Computed values

formula & system & method & remark & E$_{vac}$ − E$_F$ [eV] \\
\hline
MoReS$_2$Se$_2$ & freestanding sheet & PBE+SOC & doubtful & 4.69 \\
ZrPtSe$_3$Te & freestanding sheet, biaxially strained in plane by +1% & DFT (PBEsol) & - & 4.62 \\
W$_2$TaS$_5$Se & freestanding sheet & r2SCAN+rVV10 & doubtful & 5.62 \\
HfMoS4 & sheet, +1.5% biaxial strain in its plane & DFT (PBEsol) & - & 6.23 \\